Calculated properties

When the reaction SnCl2(g) → SnCl2* (addition to dangling bonds; the Sn atom bridges the two sites) at neighbouring atoms of two dimers in one row (bare Ge and bare Ge) on clean Ge(001) 2×1 (2.56 nm² cell) is calculated with HSE06-D3(BJ)//r2SCAN+rVV10 (remark: not checked against measurements; other bonds change too), the reaction energy relative to the separated reactants is -2.23 eV.

We ran HSE06-D3(BJ)//r2SCAN+rVV10 on the reaction O-H* + Mn(iPr-amd)2 → O-Mn(iPr-amd)* + HiPr-amd (first ligand exchange; iPr-amd = N,N'-diisopropylacetamidinato) on hydroxyl-terminated α-Al<sub>2</sub>O<sub>3</sub>(0001), 15.3 bridging OH per nm² (1.37 nm² cell) (remark: not checked against measurements) and found that its reaction energy ΔE, separated reactants → separated products is -0.53 eV, its reaction energy for the lowest-energy site found, between separated reactants and separated products is -1.01 eV, its energy change from separated reactants to products still adsorbed on the surface is -1.36 eV and its E<sub>des</sub> of the gaseous product is 0.83 eV.

We ran r2SCAN+rVV10//rev-vdW-DF2 on the reaction Hf(NH2)F2* → HfF2* + NH2* on Hf/N-terminated HfN(100) (remark: this method puts whole depositions too far uphill) and found that its ΔE<sub>rxn</sub> (species adsorbed separately) is 0.59 eV.

When the reaction Ni(dmap)* → Ni* + dmap* on Al-terminated NiAl(100) (dmap: 1-dimethylamino-2-propoxide) is calculated with RPBE//rev-vdW-DF2 (remark: this method puts whole depositions too far uphill), the ΔE<sub>rxn</sub> (species adsorbed separately) is 0.19 eV.

We ran r2SCAN on r2SCAN+rVV10 geometries on the reaction Se-Se + H2 → Se-H + H-Se of one molecule with one Se-Se bond in a-As<sub>2</sub>Se<sub>3</sub> (lowest found in a search over such bonds) (remark: the same calculation in r2SCAN+rVV10 missed its lab check on reaction energies; a learned potential made the glass) and found that its ΔE<sub>rxn</sub> (vs. free molecule + empty glass, negative = favourable) is 0.10 eV.

When Si<sub>3</sub>H<sub>8</sub>(ads) → SiH<sub>3</sub>SiH<sub>2</sub>(ads) + SiH<sub>3</sub>(ads) on Si-terminated WSi<sub>2</sub>(112) (tetragonal phase) precovered with 14.5×10¹⁴ Si atoms/cm² (1.24 nm² cell) is calculated with rev-vdW-DF2 (remark: not checked against measurements; the surface itself rearranges; the layer rearranges into a lower form than its reference; an adsorbed state may be short-lived; the search may have missed a lower arrangement of the layer), the ΔE<sub>rxn</sub> (species adsorbed separately) is -1.43 eV.

We ran rev-vdW-DF2 on H<sub>2</sub>_ads + Cl_ads -> HCl_ads + H_ads on RuAl(110) (mixed Al/Ru-terminated) (remark: not checked against measurements) and found that its ΔE<sub>rxn</sub> (species adsorbed separately) is 1.14 eV.

We ran optB88-vdW//rev-vdW-DF2 on H<sub>2</sub>O* + I* → HI* + OH* over the Mo/Si-terminated (110) face of tetragonal MoSi<sub>2</sub> (remark: not checked against measurements) and found that its ΔE<sub>rxn</sub> (species adsorbed separately) is 0.82 eV.

When NH<sub>2</sub>* → NH* + H* on Si/Ti-terminated Ti<sub>5</sub>Si<sub>3</sub>(0001) is calculated with RPBE//rev-vdW-DF2 (remark: not checked against measurements; the program warned about an electronic state), the ΔE<sub>rxn</sub> (species adsorbed separately) is -1.63 eV.

We ran RPBE//rev-vdW-DF2 on the reaction Sc(N(CH3)2)2* → Sc(CH3NCH2)(N(CH3)2)* + H* on Sc/Si-terminated ScSi(010) (axes c < a < b) (remark: this method puts whole depositions too far uphill) and found that its ΔE<sub>rxn</sub> (species adsorbed separately) is -0.41 eV.

When the reaction Ga-O + HF → Ga-F + H-O of one molecule with one Ga-O bond in a-Ga<sub>2</sub>O<sub>3</sub> (lowest found in a search over such bonds) is calculated with r2SCAN on r2SCAN+rVV10 geometries (remark: the same calculation in r2SCAN+rVV10 missed its lab check on reaction energies; a learned potential made the glass; the search is unsure in glasses with a metal; the attacked bond doesn't fully break), the ΔE<sub>rxn</sub> (vs. free molecule + empty glass, negative = favourable) is -1.67 eV.

We ran r2SCAN+rVV10 on the reaction SiHCl2* → SiHCl* + Cl* (decomposition of an adsorbed fragment; the group's Cl moves to a surface Si atom that is three or more bonds from its site, and its Si atom bonds to a surface Si atom that is two bonds from its site) at the two atoms of one dimer (Si-SiHCl2 and Si-H) on clean Si(001)-(2×1) apart from the reaction site (2.36 nm² cell) (remark: not checked against measurements; a state with two lone dangling bonds may have a lower, spin-polarized form; the reference surface relaxed to a lower form) and found that its ΔE<sub>rxn</sub> is -0.60 eV.

We ran RPBE//rev-vdW-DF2 on the reaction Zr(N(CH3)2)* + H* → Zr* + HN(CH3)2* on Al-terminated D023-ZrAl3(110) (remark: this method puts whole depositions too far uphill) and found that its ΔE<sub>rxn</sub> (species adsorbed separately) is 0.72 eV.

When the reaction WF6 → WF5* + F* (dissociative adsorption) on bare AlN(10-10) (0.93 nm² cell) is calculated with r2SCAN+rVV10 (remark: not checked against measurements; other bonds change too), the reaction energy relative to the separated reactants is -6.84 eV.

When the reaction Cu(acac)* → Cu* + acac* on Al/Cu-terminated θ-CuAl2(101) (acac: acetylacetonate) is calculated with r2SCAN+rVV10//rev-vdW-DF2 (remark: this method puts whole depositions too far uphill), the ΔE<sub>rxn</sub> (species adsorbed separately) is -0.20 eV.

We ran optB88-vdW//rev-vdW-DF2 on the reaction Ta(CH3)3Cl* → Ta(CH3)2Cl* + CH3* on Al-terminated Al3Ta(110) precovered with 2.9 C2H5 per nm² (1.4 nm² cell) (remark: this method puts whole depositions too far uphill) and found that its ΔE<sub>rxn</sub> (species adsorbed separately) is 0.03 eV.

When the reaction O-H* + O-AlMe2* → (O)2AlMe* + CH4 (later ligand exchange; following O-H* + AlMe3 → O-AlMe2* + CH4; the grafted Al is bonded to one O and one OH of the surface) on hydroxylated hexagonal La2O3(0001), with 10.0 OH per nm² (1.20 nm² cell) is calculated with ωB97M-V//r2SCAN+rVV10 (remark: not checked against measurements; may be largely strain; other bonds change too), the reaction energy to the separated products is 0.29 eV, the pre-desorption reaction energy (to adsorbed products) is 0.06 eV and the E<sub>des</sub> of the gaseous product is 0.23 eV.

When the surface reaction CH<sub>2</sub>CCH<sub>2</sub>_ads → CH<sub>2</sub>CCH_ads + H_ads on single-crystal Pt(111) is calculated with RPBE//rev-vdW-DF2 (remark: not checked against measurements), the ΔE<sub>rxn</sub> (species adsorbed separately) is 0.11 eV.

When the etch step ClF3(g) → Cl (on 1 P) + F (on 1 Ga and 1 P) + 2 F (each on 1 Ga), with the surface's Ga-P parted (ClF3 breaking its Cl-F bond) on bare GaP(110) (1.25 nm² cell) is calculated with r2SCAN+rVV10 (remark: not checked against measurements), the reaction energy from the separated reactants to the product is -8.12 eV.

When the reaction Si-O + H2 → Si-H + H-O of one molecule with one Si-O bond in densified a-SiO<sub>2</sub> (at one 1.65 Å bond picked for a low transition state, with the attacked Si bonded to 4 O, and the leaving O to 2 Si at an angle of 123° to the bond) is calculated with PBE0-D3(BJ) on r2SCAN+rVV10 geometries (remark: the same calculation in r2SCAN+rVV10 missed its lab check on reaction energies; the glass is a bond-switching model), the ΔE<sub>rxn</sub> (vs. free molecule + empty glass, negative = favourable) is 0.13 eV.

We ran r2SCAN+rVV10//rev-vdW-DF2 on cyclo[CCCH<sub>2</sub>CHCCHCHCH]_ad + O_ad → cyclo[CCCHCHCCHCHCH]_ad + OH_ad on the (100) surface of Rh (remark: not checked against measurements) and found that its ΔE<sub>rxn</sub> (species adsorbed separately) is 0.01 eV.

When the elementary step H<sub>2</sub>* → 2 H* on the Si-terminated (111) surface of NiSi<sub>2</sub> bearing 13.0 preadsorbed Ni per nm² (1.15 nm² cell) is calculated with RPBE//rev-vdW-DF2 (remark: not checked against measurements), the ΔE<sub>rxn</sub> (species adsorbed separately) is 0.35 eV.

We ran RPBE//r2SCAN+rVV10 on the etch step *Ga + *AsH2 + HF(g) → *Ga-F + AsH3(g) (HF turning AsH2 into AsH3, with its F going to Ga; once the site has reacted with 2 HF) on (110) face of In<sub>0.5</sub>Ga<sub>0.5</sub>As with no preadsorbed species (1.46 nm² cell) (remark: not checked against measurements; other bonds change too; the alloy is an ordered stand-in) and found that its net energy change from separated reactants to separated products at the best site located is 0.21 eV.

When the reaction S-S + CH3OH → S-OCH3 + H-S of one molecule with one S-S bond in amorphous GeS2 (mean over 3 typical bonds) is calculated with rev-vdW-DF2 on r2SCAN+rVV10 geometries (remark: the same calculation in r2SCAN+rVV10 missed its lab check on reaction energies; a learned potential made the glass), the ΔE<sub>rxn</sub> (vs. free molecule + empty glass, negative = favourable) is 0.70 eV.